First-principles data

We ran LAK on r2SCAN geometries on an In atom (bonded to 6 O; to 5 O without the defect; 3.74 Å from the defect) at interstitial H (charge -1; as H on metal; nearest metals Zn at 1.6 Å, In at 1.9 Å, Zn at 2.9 Å, In at 3.1 Å and Ga at 3.2 Å) in InGaZnO<sub>4</sub> quenched into the amorphous state at 270 K ps⁻¹ (remark: such values missed their lab check, which had only other elements; a learned potential made the glass; usually not the lowest form at this charge) and found that its ¹¹⁵In C_Q is -286 MHz.